Calculated properties

## Mg2Al2Se4S (space group P-3m1)
r2SCAN+rVV10 results
vibrational contribution to the free energy at 50 K: 38 meV atom⁻¹
vibrational contribution to the free energy at 100 K: 35 meV atom⁻¹
vibrational contribution to the free energy at 200 K: 18 meV atom⁻¹
vibrational contribution to the free energy at 298 K: -8 meV atom⁻¹
vibrational contribution to the free energy at 600 K: -131 meV atom⁻¹
vibrational contribution to the free energy at 1000 K: -353 meV atom⁻¹

## orthorhombic YMgAlS4 (space group Imma, orthorhombic)
DFT-r2SCAN results
dimensionless Fröhlich coupling strength for electrons: 1.09
polaronic binding energy of a conduction electron: 52 meV
e⁻ polaron eff. mass: 0.44 mₑ
Fröhlich α (holes): 2.08
Eb (hole polaron): 101 meV
average LO phonon energy: 47 meV